crystal, symmetry, system, functional, result
Cr3N8Nb2Ti3, Pm, under biaxial strain of +3.6% in the (010) plane, DFT-PBEsol, lattice constant a 5.404 Å; lattice constant b 2.917 Å; lattice constant c 10.03 Å; density 6.378 g/cm³; mean distance to the nearest neighbour 2.076 Å; shortest distance from Ti to its first shell of neighbours 2.062 Å
O4TaV, I41md, under biaxial strain of -1% in the (001) plane, DFT-PBEsol, lattice constant a 6.560 Å; lattice constant c 5.993 Å; density 7.620 g/cm³; mean distance to the nearest neighbour 1.958 Å; shortest distance from V to its first shell of neighbours 1.940 Å; longest distance from V to its first shell of neighbours 2.008 Å
AsNi2P, Amm2, under uniaxial strain of +3% in the [010] direction, DFT-PBEsol, lattice constant a 4.875 Å; lattice constant b 3.600 Å; lattice constant c 17.96 Å; density 7.058 g/cm³; mean distance to the nearest neighbour 2.321 Å; shortest distance from P to its first shell of neighbours 2.265 Å
tungsten trisulphide, P4/ncc, under an applied pressure of 6 GPa, DFT-PBEsol, lattice constant a 5.864 Å; lattice constant c 9.251 Å; density 5.848 g/cm³; mean distance to the nearest neighbour 2.168 Å; shortest distance from S to its first shell of neighbours 2.167 Å; longest distance from S to its first shell of neighbours 2.317 Å